{"formula": "(CH₃)₃CNH₂* → CH₃C(CH₂)(CH₃)NH₂* + H* step on the (111) facet of Ir precovered with 1.9 hfac per nm²", "case": "1.61 nm² cell, hfac: hexafluoroacetylacetonate", "xc": "harmonic transition-state theory on optB88-vdW//rev-vdW-DF2", "remark": "the same calculation in rev-vdW-DF2 missed its lab check on clean surfaces' barriers; may be too fast, as any rise to the separated fragments isn't counted", "log10 of the forward rate constant in s⁻¹ at 200 °C": 6.0, "log10 of the forward rate constant in s⁻¹ at 300 °C": 7.2, "log10 of the forward rate constant in s⁻¹ at 400 °C": 8.0}
{"formula": "elementary step MoO₂I₂* → MoOI₂* + O* on Zn-covered Mo(110) with 14.3 preadsorbed Zn atoms per nm²", "case": "1.12 nm² cell", "xc": "harmonic transition-state theory on rev-vdW-DF2", "remark": "this method missed its lab check on clean surfaces' barriers; an adsorbed state may be short-lived; it may split as it lands; DFT didn't follow the whole path; may be too fast, as any rise to the separated fragments isn't counted", "log10 of the forward rate constant in s⁻¹ at 200 °C": -0.7, "log10 of the forward rate constant in s⁻¹ at 300 °C": 1.6, "log10 of the forward rate constant in s⁻¹ at 400 °C": 3.2}
{"formula": "(CH₃)₃CNH₂(ads) → CH₃C(CH₂)(CH₃)NH₂(ads) + H(ads) on Me-amd-precovered (3.1 nm⁻²) Ru(0001)", "case": "1.59 nm² cell, Me-amd: N,N'-dimethylacetamidinate", "xc": "harmonic transition-state theory on r2SCAN+rVV10//rev-vdW-DF2", "remark": "the same calculation in rev-vdW-DF2 missed its lab check on clean surfaces' barriers; may be too fast, as any rise to the separated fragments isn't counted", "log10 of the forward rate constant in s⁻¹ at 200 °C": 2.2, "log10 of the forward rate constant in s⁻¹ at 300 °C": 3.6, "log10 of the forward rate constant in s⁻¹ at 400 °C": 4.6, "log10 of the reactive sticking probability at 300 °C, assuming no blocking by the layer": -9.0}
{"formula": "elementary step RhH(CO)₄* → RhH(CO)₃* + CO* on Rh(111) at an H precoverage of 9.9 nm⁻²", "case": "1.01 nm² cell", "xc": "harmonic transition-state theory on RPBE//rev-vdW-DF2", "remark": "an adsorbed state may be short-lived; it may split as it lands; may be too fast, as any rise to the separated fragments isn't counted", "log10 of the forward rate constant in s⁻¹ at 200 °C": 12.5, "log10 of the forward rate constant in s⁻¹ at 300 °C": 12.5, "log10 of the forward rate constant in s⁻¹ at 400 °C": 12.5}
{"formula": "CH₃N(CH)CH₃(a) → CH₃N(CH)CH₂(a) + H(a) on RuAl(110)-Al/Ru", "xc": "harmonic transition-state theory on r2SCAN+rVV10//rev-vdW-DF2", "remark": "the same calculation in rev-vdW-DF2 missed its lab check on barriers; the slab's lower magnetic state isn't used", "log10 of the forward rate constant in s⁻¹ at 200 °C": 7.2, "log10 of the forward rate constant in s⁻¹ at 300 °C": 8.4, "log10 of the forward rate constant in s⁻¹ at 400 °C": 9.2, "log10 of the site-normalized backward rate constant in s⁻¹ at unit coverages, 300 °C": 5.7}